Simulation summary

DFT-LDA run on GeSc2Te2S2 (I-4m2, no. 119) (remark: doubtful: the cell and its end members may not have kept one structure) finished: energy of mixing from GeSc2Te4 and GeSc2S4 in the I-4m2 structure = 124.3 meV/atom